Calculated properties

According to DFT-r2SCAN, B$_{7}$P$_{2}$As$_{3}$Sb$_{2}$ (#160) has a calculated largest E$_{g}$ near the Fermi energy of 0.531 eV and a calculated energy gap between occupied and unoccupied states of 0.531 eV.